Computed values

formula & case & functional & remark & Arrhenius activation energy of molecular desorption at 250 °C [eV] & log10 of the desorption prefactor of the molecularly adsorbed species in s⁻¹ at 250 °C & log10 k$_{des}$ (k$_{des}$ in s⁻¹) for desorption of the intact molecule at 150 °C & log10 k$_{des}$ (k$_{des}$ in s⁻¹) for desorption of the intact molecule at 250 °C & log10 k$_{des}$ (k$_{des}$ in s⁻¹) for desorption of the intact molecule at 350 °C & log10 k$_{des}$ (k$_{des}$ in s⁻¹) for desorption of the intact molecule at 450 °C \\
\hline
amorphous SiO$_2$ with 4.1 OH/nm² & tris(dimethylamino)silane adsorbed, 1.45 nm² surface unit cell & transition-state theory on r²SCAN+rVV10 & not checked against measurements; one patch of a glass that a learned potential made; the slab has a lower form & 1.15 & 19.8 & 6.1 & 8.7 & 10.5 & 11.7 \\